## monoclinic YGa₂BN₄ [Pm]
PET-OMAD-S (machine-learned potential) results
E_form: -0.73 eV per atom